one H2O molecule on free-standing graphene with a ten-atom hole (two fused rings) whose 8 rim atoms each carry one H
functional: r2SCAN+rVV10
zero-point energy shift of the penetration transition state relative to the free-gas limit: 0.049 eV